W2C [#162], vacancy-mediated Cd diffusion, W sublattice, paired with V_W, rich limits at the elemental references or the onset of spontaneous vacancy formation, other compounds not considered / DFT (r2SCAN) (remark: this method missed its lab check; diffusion in real samples may be far faster) / activation energy of diffusion with equilibrium vacancies, W-rich: 4.31 eV / activation energy of diffusion with equilibrium vacancies, C-rich: 4.27 eV
amorphous In-Zn-O with In:Zn = 1:2, In atom (bonded to 6 O; 3.41 Å from the defect) at interstitial H (charge +1; as a hydroxyl; nearest metals Zn at 2.2 Å, Zn at 2.5 Å, In at 2.6 Å, In at 2.6 Å and In at 2.8 Å) / DFT (r2SCAN) (remark: such values missed their lab check, which had only other elements; a learned potential made the glass; the sign means little, as η is near 1) / ¹¹⁵In quadrupolar coupling constant C_Q: 133 MHz / quadrupolar asymmetry: 0.96